DFT (r2SCAN) run on Mn3Zn2Ge5 (Aem2) finished: V/N = 16.0 Å3/atom
DFT (r2SCAN) run on Cr2Ga7Ge (R-3m) finished: V/N = 17.4 Å3/atom